the transition state of the gas-phase silylation GeH4 + SiH2Cl2 → GeH3SiHCl2 + H2, singlet path
functional: ωB97X-D3(BJ)
H–H bond-forming distance: 1.19 Å
Mayer bond order of the forming H-H bond: 0.25